DFT results

PBE+D3(BJ) run on Mo4SSe5Te2 (P3m1, no. 156), P3m1 ordering, 15% unlike pairs finished: total energy minus that of the P3m1 configuration in which 12% of pairs are unlike = 3.640 meV per atom